rutile TiO2 with 1 Si for Ti in 8 formula units, stress-free, space group C2/m, the ideal rutile cell's axes a ≤ b by r²SCAN+rVV10 (remark: this method missed its lab check; undoped rutile TiO2 comes out much too soft) => soft-mode wavenumber along a 171 cm^-1, frequency of the b-polarised soft phonon 171 cm^-1, frequency of the soft mode polarized along c 125 cm^-1, soft-mode fraction of the ionic dielectric constant along a 0.24, Δε_soft/ε_ion along b 0.24, soft-mode fraction of the ionic dielectric constant along c 0.37
rutile (001) TiO₂/SiO₂ SL, 3 and 1 cation planes in turn, stress-free, space group Amm2, the ideal rutile cell's axes a ≤ b by DFT-LDA (remark: the same calculation in r2SCAN+rVV10 missed its lab check; the cell is polar, so this may be a frozen ferroelectric's response; undoped rutile TiO2 comes out much too soft) => soft-mode wavenumber along a 186 cm^-1, frequency of the b-polarised soft phonon 186 cm^-1, frequency of the soft mode polarized along c 149 cm^-1, soft-mode fraction of the ionic dielectric constant along a 0.30, Δε_soft/ε_ion along b 0.30, soft-mode fraction of the ionic dielectric constant along c 0.60
perovskite CaTiO3 with 1 Al for Ti and 1 interstitial H in 8 formula units, lowest arrangement found, stress-free, space group P1, pseudocubic axes a ≤ b ≤ c by DFT-LDA (remark: the same calculation in r2SCAN+rVV10 missed its lab check; the cell is polar, so this may be a frozen ferroelectric's response) => soft-mode wavenumber along a 136 cm^-1, frequency of the b-polarised soft phonon 97 cm^-1, frequency of the soft mode polarized along c 97 cm^-1, soft-mode fraction of the ionic dielectric constant along a 0.12, Δε_soft/ε_ion along b 0.13, soft-mode fraction of the ionic dielectric constant along c 0.15
rutile TiO₂ codoped with 2 Y_Ti and 1 Mo_Ti per 8 f.u., lowest arrangement found, stress-free, space group Imm2, the ideal rutile cell's axes a ≤ b by GGA-PBEsol (remark: the same calculation in r2SCAN+rVV10 missed its lab check; the cell is polar, so this may be a frozen ferroelectric's response; undoped rutile TiO2 comes out much too soft) => soft-mode wavenumber along a 156 cm^-1, frequency of the b-polarised soft phonon 156 cm^-1, frequency of the soft mode polarized along c 68 cm^-1, soft-mode fraction of the ionic dielectric constant along a 0.42, Δε_soft/ε_ion along b 0.42, soft-mode fraction of the ionic dielectric constant along c 0.24
La-doped rutile TiO₂ with 2 La replacing Ti and 1 O vacancy per 8 formula units, lowest arrangement found, stress-free, space group P1, the ideal rutile cell's axes a ≤ b by GGA-PBEsol (remark: the same calculation in r2SCAN+rVV10 missed its lab check; the rutile cell is probably only metastable; the rutile cell is partly reconstructed; undoped rutile TiO2 comes out much too soft) => soft-mode wavenumber along a 180 cm^-1, frequency of the b-polarised soft phonon 226 cm^-1, frequency of the soft mode polarized along c 119 cm^-1, soft-mode fraction of the ionic dielectric constant along a 0.12, Δε_soft/ε_ion along b 0.12, soft-mode fraction of the ionic dielectric constant along c 0.11
Ruddlesden-Popper Sr3Ti2O7, (001) film clamped to the lattice of SrMoO3, space group Cmc21, the ideal Ruddlesden-Popper cell's axes a ≤ b by GGA-PBEsol (remark: the same calculation in r2SCAN+rVV10 missed its lab check; functionals give different space groups; the cell is polar, so this may be a frozen ferroelectric's response; r2SCAN+rVV10 missed a lab check of how strain shifts anatase's soft mode) => soft-mode wavenumber along a 84 cm^-1, frequency of the b-polarised soft phonon 84 cm^-1, frequency of the soft mode polarized along c 190 cm^-1, soft-mode fraction of the ionic dielectric constant along a 0.25, Δε_soft/ε_ion along b 0.25, soft-mode fraction of the ionic dielectric constant along c 0.29
perovskite CaTiO₃ with 1 Ti replaced by Y and 1 O by F in a supercell of 8 formula units, lowest arrangement found, stress-free, space group P1, pseudocubic axes a ≤ b ≤ c by DFT-LDA (remark: the same calculation in r2SCAN+rVV10 missed its lab check; the cell is polar, so this may be a frozen ferroelectric's response) => soft-mode wavenumber along a 139 cm^-1, frequency of the b-polarised soft phonon 96 cm^-1, frequency of the soft mode polarized along c 114 cm^-1, soft-mode fraction of the ionic dielectric constant along a 0.12, Δε_soft/ε_ion along b 0.28, soft-mode fraction of the ionic dielectric constant along c 0.12
SrHfO₃ perovskite, (001) film at -1% biaxial strain, space group P21/m, pseudocubic axes a ≤ b by GGA-PBEsol (remark: the same calculation in r2SCAN+rVV10 missed its lab check; r2SCAN+rVV10 missed a lab check of how strain shifts anatase's soft mode) => soft-mode wavenumber along a 136 cm^-1, frequency of the b-polarised soft phonon 129 cm^-1, frequency of the soft mode polarized along c 170 cm^-1, soft-mode fraction of the ionic dielectric constant along a 0.15, Δε_soft/ε_ion along b 0.22, soft-mode fraction of the ionic dielectric constant along c 0.13
anatase-phase TiO₂ doped with 1 Ti-site and 1 interstitial Mg per 16-formula-unit cell, lowest arrangement found, stress-free, space group Pmm2, the ideal anatase cell's axes a ≤ b by r²SCAN+rVV10 (remark: this method missed its lab check; the cell is polar, so this may be a frozen ferroelectric's response) => soft-mode wavenumber along a 64 cm^-1, frequency of the b-polarised soft phonon 176 cm^-1, frequency of the soft mode polarized along c 345 cm^-1, soft-mode fraction of the ionic dielectric constant along a 0.20, Δε_soft/ε_ion along b 0.13, soft-mode fraction of the ionic dielectric constant along c 0.63
SrTiO₃ perovskite, (110) film at 0% biaxial strain, space group R3c, pseudocubic axes a ≤ b by r²SCAN+rVV10 (remark: this method missed its lab check; functionals disagree on how polar it is; the cell is polar, so this may be a frozen ferroelectric's response; its symmetry isn't settled; r2SCAN+rVV10 missed a lab check of how strain shifts anatase's soft mode; omits the quantum motion that keeps real SrTiO3 non-polar) => soft-mode wavenumber along a 18 cm^-1, frequency of the b-polarised soft phonon 15 cm^-1, frequency of the soft mode polarized along c 15 cm^-1, soft-mode fraction of the ionic dielectric constant along a 0.28, Δε_soft/ε_ion along b 0.27, soft-mode fraction of the ionic dielectric constant along c 0.42
perovskite SrTiO3 with 3 Ba for Sr in 4 formula units, lowest arrangement found, (111) film at +2% biaxial strain, space group Pm, pseudocubic axes a ≤ b ≤ c by GGA-PBEsol (remark: the same calculation in r2SCAN+rVV10 missed its lab check; for one orientation of the dopants; the cell is polar, so this may be a frozen ferroelectric's response; r2SCAN+rVV10 missed a lab check of how strain shifts anatase's soft mode; omits the quantum motion that keeps real SrTiO3 non-polar) => soft-mode wavenumber along a 148 cm^-1, frequency of the b-polarised soft phonon 231 cm^-1, frequency of the soft mode polarized along c 231 cm^-1, soft-mode fraction of the ionic dielectric constant along a 0.16, Δε_soft/ε_ion along b 0.36, soft-mode fraction of the ionic dielectric constant along c 0.36
anatase TiO2 with 1 Ca for Ti and 2 interstitial H in 16 formula units, lowest arrangement found, stress-free, space group C2, the ideal anatase cell's axes a ≤ b by GGA-PBEsol (remark: the same calculation in r2SCAN+rVV10 missed its lab check) => soft-mode wavenumber along a 251 cm^-1, frequency of the b-polarised soft phonon 251 cm^-1, frequency of the soft mode polarized along c 300 cm^-1, soft-mode fraction of the ionic dielectric constant along a 0.14, Δε_soft/ε_ion along b 0.14, soft-mode fraction of the ionic dielectric constant along c 0.20
perovskite LaScO3, (111) film at -2% biaxial strain, space group P21/c, pseudocubic axes a ≤ b ≤ c by DFT-LDA (remark: the same calculation in r2SCAN+rVV10 missed its lab check; r2SCAN+rVV10 missed a lab check of how strain shifts anatase's soft mode) => soft-mode wavenumber along a 153 cm^-1, frequency of the b-polarised soft phonon 174 cm^-1, frequency of the soft mode polarized along c 174 cm^-1, soft-mode fraction of the ionic dielectric constant along a 0.54, Δε_soft/ε_ion along b 0.27, soft-mode fraction of the ionic dielectric constant along c 0.27
rutile TiO₂ supercell (8 formula units) containing 1 interstitial H plus 1 B substituting for Ti, lowest arrangement found, stress-free, space group P1, the ideal rutile cell's axes a ≤ b by DFT-LDA (remark: the same calculation in r2SCAN+rVV10 missed its lab check; the cell is polar, so this may be a frozen ferroelectric's response; undoped rutile TiO2 comes out much too soft) => soft-mode wavenumber along a 87 cm^-1, frequency of the b-polarised soft phonon 124 cm^-1, frequency of the soft mode polarized along c 155 cm^-1, soft-mode fraction of the ionic dielectric constant along a 0.17, Δε_soft/ε_ion along b 0.24, soft-mode fraction of the ionic dielectric constant along c 0.15
RP-phase Sr₄Ti₃O₁₀, (001) film at +3% biaxial strain, space group Aea2, the ideal Ruddlesden-Popper cell's axes a ≤ b by GGA-PBEsol (remark: the same calculation in r2SCAN+rVV10 missed its lab check; the Ruddlesden-Popper cell can't hold tilts that may lower it; the cell is polar, so this may be a frozen ferroelectric's response; r2SCAN+rVV10 missed a lab check of how strain shifts anatase's soft mode) => soft-mode wavenumber along a 131 cm^-1, frequency of the b-polarised soft phonon 131 cm^-1, frequency of the soft mode polarized along c 172 cm^-1, soft-mode fraction of the ionic dielectric constant along a 0.18, Δε_soft/ε_ion along b 0.18, soft-mode fraction of the ionic dielectric constant along c 0.24
Al-doped rutile TiO₂ with 2 Al replacing Ti and 1 O vacancy per 8 formula units, lowest arrangement found, (100) film at -2% biaxial strain, space group P1, the ideal rutile cell's axes by GGA-PBEsol (remark: the same calculation in r2SCAN+rVV10 missed its lab check; r2SCAN+rVV10 missed a lab check of how strain shifts anatase's soft mode; undoped rutile TiO2 comes out much too soft) => soft-mode wavenumber along a 260 cm^-1, frequency of the b-polarised soft phonon 260 cm^-1, frequency of the soft mode polarized along c 128 cm^-1, soft-mode fraction of the ionic dielectric constant along a 0.18, Δε_soft/ε_ion along b 0.13, soft-mode fraction of the ionic dielectric constant along c 0.12
perovskite SrTiO3 with 2 Al for Ti and 1 O vacancy in 4 formula units, lowest arrangement found, stress-free, space group P4/mmm, pseudocubic axes a ≤ b ≤ c by r²SCAN+rVV10 (remark: this method missed its lab check; omits the quantum motion that keeps real SrTiO3 non-polar) => soft-mode wavenumber along a 122 cm^-1, frequency of the b-polarised soft phonon 122 cm^-1, frequency of the soft mode polarized along c 129 cm^-1, soft-mode fraction of the ionic dielectric constant along a 0.13, Δε_soft/ε_ion along b 0.13, soft-mode fraction of the ionic dielectric constant along c 0.76
rutile TiO₂ codoped with 1 Al_Ti and 1 Ta_Ti per 8 f.u., lowest arrangement found, (001) film at 0% biaxial strain, space group Cm, the ideal rutile cell's axes a ≤ b by r²SCAN+rVV10 (remark: this method missed its lab check; the cell is polar, so this may be a frozen ferroelectric's response; r2SCAN+rVV10 missed a lab check of how strain shifts anatase's soft mode; undoped rutile TiO2 comes out much too soft) => soft-mode wavenumber along a 116 cm^-1, frequency of the b-polarised soft phonon 116 cm^-1, frequency of the soft mode polarized along c 116 cm^-1, soft-mode fraction of the ionic dielectric constant along a 0.20, Δε_soft/ε_ion along b 0.20, soft-mode fraction of the ionic dielectric constant along c 0.12
aluminum- and tantalum-doped TiO₂ anatase (1 Al and 1 Ta in place of titanium in 16 formula units), lowest arrangement found, stress-free, space group Pmm2, the ideal anatase cell's axes a ≤ b by GGA-PBEsol (remark: the same calculation in r2SCAN+rVV10 missed its lab check) => soft-mode wavenumber along a 202 cm^-1, frequency of the b-polarised soft phonon 193 cm^-1, frequency of the soft mode polarized along c 311 cm^-1, soft-mode fraction of the ionic dielectric constant along a 0.10, Δε_soft/ε_ion along b 0.26, soft-mode fraction of the ionic dielectric constant along c 0.20
rutile TiO₂ with 1 Ti replaced by Sr and 2 O by F in a supercell of 16 formula units, lowest arrangement found, stress-free, space group P1, the ideal rutile cell's axes a ≤ b by GGA-PBEsol (remark: the same calculation in r2SCAN+rVV10 missed its lab check; the rutile cell can't hold a distortion that may lower it; the cell is polar, so this may be a frozen ferroelectric's response; undoped rutile TiO2 comes out much too soft) => soft-mode wavenumber along a 84 cm^-1, frequency of the b-polarised soft phonon 84 cm^-1, frequency of the soft mode polarized along c 68 cm^-1, soft-mode fraction of the ionic dielectric constant along a 0.44, Δε_soft/ε_ion along b 0.27, soft-mode fraction of the ionic dielectric constant along c 0.59
TiO₂ in its rutile form, (100) film at 0% biaxial strain, space group P42/mnm, the ideal rutile cell's axes by DFT-LDA (remark: the same calculation in r2SCAN+rVV10 missed its lab check; r2SCAN+rVV10 missed a lab check of how strain shifts anatase's soft mode; undoped rutile TiO2 comes out much too soft) => soft-mode wavenumber along a 130 cm^-1, frequency of the b-polarised soft phonon 129 cm^-1, frequency of the soft mode polarized along c 123 cm^-1, soft-mode fraction of the ionic dielectric constant along a 0.97, Δε_soft/ε_ion along b 0.97, soft-mode fraction of the ionic dielectric constant along c 1
rutile (110) TiO₂/SnO₂ SL, 1 and 3 cation planes in turn, stress-free, space group Pm, the ideal rutile cell's axes a ≤ b by GGA-PBEsol (remark: the same calculation in r2SCAN+rVV10 missed its lab check; undoped rutile TiO2 comes out much too soft) => soft-mode wavenumber along a 213 cm^-1, frequency of the b-polarised soft phonon 213 cm^-1, frequency of the soft mode polarized along c 66 cm^-1, soft-mode fraction of the ionic dielectric constant along a 0.13, Δε_soft/ε_ion along b 0.13, soft-mode fraction of the ionic dielectric constant along c 0.34
rock-salt MgO with 4 Be for Mg in 16 formula units, one quasi-random cell, (111) film at +2% biaxial strain, space group P1, pseudocubic axes a ≤ b ≤ c by GGA-PBEsol (remark: the same calculation in r2SCAN+rVV10 missed its lab check; for one orientation of the dopants; r2SCAN+rVV10 missed a lab check of how strain shifts anatase's soft mode) => soft-mode wavenumber along a 368 cm^-1, frequency of the b-polarised soft phonon 261 cm^-1, frequency of the soft mode polarized along c 416 cm^-1, soft-mode fraction of the ionic dielectric constant along a 0.08, Δε_soft/ε_ion along b 0.08, soft-mode fraction of the ionic dielectric constant along c 0.11
rutile TiO2 with 4 Hf for Ti in 8 formula units, one quasi-random cell, stress-free, space group Cm, the ideal rutile cell's axes a ≤ b by GGA-PBEsol (remark: the same calculation in r2SCAN+rVV10 missed its lab check; the cell is polar, so this may be a frozen ferroelectric's response; undoped rutile TiO2 comes out much too soft) => soft-mode wavenumber along a 168 cm^-1, frequency of the b-polarised soft phonon 168 cm^-1, frequency of the soft mode polarized along c 74 cm^-1, soft-mode fraction of the ionic dielectric constant along a 0.47, Δε_soft/ε_ion along b 0.47, soft-mode fraction of the ionic dielectric constant along c 0.46